Computed values

compound	space group	theory	result
CrIn3F6(11-20)	R-3, rhombohedral	r²SCAN+U	surface energy γ 0.22 J m-2
CoMoSi(210)	Pnma, orthorhombic	r2SCAN	WF 4.83 eV
OsAsTe	P21/c	r2SCAN	bulk modulus B0 145 GPa
TaWB2	Amm2	r2SCAN	net spin moment 0.00 μB per atom